* CsMgBeBr5 [P1], lattice fixed to that of CsMgBeCl5: HSE06 hybrid DFT lowest optical-branch frequency at the BZ center (negative for an imaginary mode) 38.19 1/cm
* Cu3AsSe4 [P-43m], at p = 0.5 GPa: r2SCAN meta-GGA lowest optical-branch frequency at the BZ center (negative for an imaginary mode) 61.92 1/cm
* Sr2Bi2O7 [Imma], biaxially strained by +0.5% in the (010) plane: MACE-MPA-0 (machine-learned potential) lowest optical-branch frequency at the BZ center (negative for an imaginary mode) 44.49 1/cm
* RbSnAlF6 [P1], lattice fixed to that of CsSnAlF6: DFT (PBEsol) lowest optical-branch frequency at the BZ center (negative for an imaginary mode) 48.54 1/cm, average electronic part of the relative permittivity 2.318, orientationally averaged refractive index in the long-wavelength limit 1.523
* LiIn2PS2 [I-4m2]: DFT (PBEsol) lowest optical-branch frequency at the BZ center (negative for an imaginary mode) 58.63 1/cm, direction-averaged lattice contribution to the thermal conductivity at room temperature 14.49 W/m-K, lattice thermal conductivity perpendicular to the c axis at room temperature 18.34 W/m-K, average κL at room temperature (isotopically pure) 14.58 W/m-K
* CsKSe [P42/mmc]: DFT (PBEsol) lowest optical-branch frequency at the BZ center (negative for an imaginary mode) 48.34 1/cm, average electronic part of the relative permittivity 3.559, orientationally averaged refractive index in the long-wavelength limit 1.887
* InGa3Te2S2 [P3m1], at p = 1.5 GPa: vdW-DF3-opt1 lowest optical-branch frequency at the BZ center (negative for an imaginary mode) 25.66 1/cm
* NaLi2AgI4 [I-42m], -3% uniaxial deformation along [110]: DFT (PBEsol) lowest optical-branch frequency at the BZ center (negative for an imaginary mode) 30.07 1/cm, average electronic part of the relative permittivity 3.526, orientationally averaged refractive index in the long-wavelength limit 1.878